formula  space group  system  theory  hole effective mass (harmonic mean over directions) [m0]
ordered Sn0.25Ge0.75Se  No. 6  uniaxial strain ∥ [010]: -3.6%  GLLB-SC  0.367